compound & system & method & remark & BE(Ir 4f7/2) relative to the Fermi edge with single-line experimental calibration [eV] & Ir 4f7/2 core-level shift with respect to the substrate line [eV] \\
\hline
Ir(111) surface with a 1/4 ML (2×2) oxygen overlayer in fcc hollow sites & surface Ir atom (bonded to O and 9 Ir, and to C of the adsorbate; 1.2 Å below the adsorbate-free surface's top heavy atom; one of 2 alike) beside reacted Mo(CO)6 (split into C5MoO5 (on Ir and O) and CO (on Ir)), coverage 0.98 per nm² & RPBE ΔSCF on r²SCAN+rVV10 geometries & its lab check passed, but had no case like this; other products may be lower & 60.75 & -0.06 \\